1. bare tetragonal SrTiO3(001), TiO2-ended, recoil ejection of O from the surface, kick along the outward normal to the O atom, which has 2 O-Sr and 2 O-Ti bonds to the surface and is outermost, 1.21 nm² cell at 0 K, one trajectory after a recoil of 10.23 eV: r²SCAN molecular dynamics displacement of O along the outward surface normal after 4.9 fs 0.54 Å, displacement of O along the outward surface normal after 10.1 fs 1.07 Å, displacement of O along the outward surface normal after 15.01 fs 1.52 Å, displacement of O along the outward surface normal after 22.09 fs 2.04 Å, displacement of O along the outward surface normal after 30.63 fs 2.57 Å, displacement of O along the outward surface normal after 41.09 fs 3.08 Å
2. bare rutile SnO₂ (110) slab, recoil ejection of O from the surface, initial kinetic energy 7.515 eV on the highest O atom (O-Sn bonds to the surface: 2), velocity 50° from the outward normal at a random open azimuth, 1.29 nm² cell, 0 K, one trajectory: r²SCAN molecular dynamics displacement of O along the outward surface normal after 9.06 fs 0.52 Å, displacement of O along the outward surface normal after 20.76 fs 1.01 Å, displacement of O along the outward surface normal after 39.56 fs 1.53 Å, displacement of O along the outward surface normal after 63.69 fs 2.02 Å, displacement of O along the outward surface normal after 93.25 fs 2.53 Å
3. fluorinated (001) surface of monoclinic ZrO₂ with 7.5 bridging F per nm², recoil ejection of O from the surface, outward normal impulse on the oxygen atom, bound to the surface via 3 zirconium neighbors and recessed 1.75 Å from the highest atom, recoil energy 12.27 eV, one trajectory in a 1.07 nm² cell at 0 K: r²SCAN molecular dynamics displacement of O along the outward surface normal after 4.48 fs 0.54 Å, displacement of O along the outward surface normal after 9.2 fs 1.08 Å, displacement of O along the outward surface normal after 13.49 fs 1.52 Å, displacement of O along the outward surface normal after 19.48 fs 2.05 Å, displacement of O along the outward surface normal after 26.56 fs 2.59 Å, displacement of O along the outward surface normal after 33.38 fs 3.03 Å
4. HfO₂(1̄11) (monoclinic, clean surface), recoil ejection of O from the surface, outward normal impulse on the oxygen atom, bound to the surface via 4 hafnium neighbors and recessed 1.94 Å from the highest atom, recoil energy 13.7 eV, one trajectory in a 1.31 nm² cell at 0 K: r²SCAN molecular dynamics displacement of O along the outward surface normal after 4.26 fs 0.54 Å, displacement of O along the outward surface normal after 8.87 fs 1.07 Å, displacement of O along the outward surface normal after 13.15 fs 1.52 Å, displacement of O along the outward surface normal after 19.19 fs 2.05 Å, displacement of O along the outward surface normal after 26.17 fs 2.58 Å, displacement of O along the outward surface normal after 32.69 fs 3.01 Å